[B3LYP-D4/C-PCM] first transition state (TS1) in the aqueous reaction of F⁻ with In(OH)F(H2O)-NHIn(OH)2(H2O) (InN model cluster, In-N scission), 3 further explicit waters, etchant at 1 mol/L, a path on which the metal first binds the new group; at this point: In-F forms: In-N distance (bond to the leaving group) = 2.194 Å, magnitude of the imaginary frequency = 110 cm-1, In-F distance (forming bond) = 2.747 Å, angle between the forming bond and the bond to the leaving group = 144 degrees
[B3LYP-D4/C-PCM] transition state in the aqueous cleavage of the In-N bond of InCl2(H2O)-NH2 (a cluster model of InN) by acid hydrolysis with H3O⁺, 3 further explicit waters, etchant at 1 mol/L, hydrolysis; at this point: In-N breaks and H transfer: In-N distance (bond to the leaving group) = 3.012 Å, magnitude of the imaginary frequency = 155 cm-1
[ωB97X-D3(BJ)] gaseous In(NH2)3, name: triamidoindium: In-N distance (center to ligand) = 2.018 Å, N-In-N angle = 120 degrees